With hybrid DFT (HSE06), we obtain for O6 Ra2 Sn1 Zr1 (Fm$\bar{3}$m, cubic) a formation energy of -2.8 eV/atom.
Calculations on C1 Ge2 Pb7 (R3m, rhombohedral) with DFT (PBEsol) yield a formation energy of 0.7 eV/atom.
Calculations on ordered Cd$_{0.5}$Mg$_{0.5}$S$_{0.75}$Se$_{0.25}$ (Pmm2, orthorhombic) with DFT (r2SCAN) yield a formation energy of -1.2 eV/atom.
With DFT (r2SCAN), we obtain for Au1 Bi1 Cs1 Rb1 (Ama2, orthorhombic) a formation energy of -0.5 eV/atom.